Calculated properties

With AM05, we obtain for Co3IrPt8 (C2/m) (remark: doubtful: it includes the strain energy of another functional's geometry) an alloy formation enthalpy from the Immm parent compounds IrPt2 and CoPt2 of -9.256 meV per atom.
Calculations on CoIrPt4 (C2/m) with WC (remark: doubtful: it includes the strain energy of another functional's geometry) yield an alloy formation enthalpy from the Immm parent compounds IrPt2 and CoPt2 of -9.251 meV per atom.